DFT results

Q: What does r2SCAN+rVV10 give for the reaction N-H* + SiMe(OMe)3 → N-SiMe(OMe)2* + MeOH (first ligand exchange) on β-Si3N4(0001) with NH2 at 6.0 × 10¹⁴ cm⁻² and NH at 6.0 × 10¹⁴ cm⁻² (cell area 1.50 nm²)?
A: The length of the new Si-N bond in the product is 1.69 Å.